Compound  Case  Theory  Remark  Result
wurtzite GaN(0001) capacitor with Hf(0001) electrodes under short-circuit boundary conditions  8 cation planes thick, hcp Hf strained to fit the film, single domain, at the interface that the polarization points toward  r²SCAN+rVV10  not checked against measurements; an interface reacted; the film reconstructed here  areal density of N(film)–Hf(electrode) contacts 68.5 per nm²; shortest distance from a film nitrogen atom to an electrode hafnium atom 2.21 Å; average N–Hf contact length (N in the film, Hf in the electrode) 2.23 Å; areal density of Ga(film)–Hf(electrode) contacts 34.2 per nm²; shortest distance from a film gallium atom to an electrode hafnium atom 2.88 Å; average Ga–Hf contact length (Ga in the film, Hf in the electrode) 2.89 Å
bare (100)-oriented silicon surface with asymmetric dimers in a primitive (2×2) pattern  surface Si atom (bonded to 3 Si, and to Si of the adsorbate; 0.2 Å below the adsorbate-free surface's top heavy atom) beside reacted SiMe3(OH) (split into C3H9Si (on Si) and OH (on Si)), coverage 0.85 per nm²  PBEsol ΔSCF on r²SCAN+rVV10 geometries  its lab check passed, but had no case like this; other products may be lower  Si 2p3/2 BE (vs. E_vac of the adsorbate-free surface, one-point calibration to experiment) 104.25 eV; E_B(Si 2p3/2) − E_B(substrate Si 2p3/2) -0.09 eV
low-density amorphous InGaZnO4 (5.24 g/cm³)  Zn atom (bonded to 4 O; 3.42 Å from the defect) at interstitial H (charge +1; as a hydroxyl; nearest metals Zn at 2.4 Å, In at 2.6 Å, In at 2.9 Å, In at 3.1 Å and Ga at 3.2 Å)  LAK on r²SCAN geometries  such values missed their lab check; a learned potential made the glass; the sign means little, as η is near 1  electric quadrupole interaction constant C_Q(⁶⁷Zn) -13.8 MHz
gas-phase dissociative electron attachment e⁻ + InMe(O2CH) → InMe + O2CH⁻  -  PBE0-D3(BJ)//ωB97X-D3(BJ)  not checked against measurements  thermochemical onset at 0 K -0.44 eV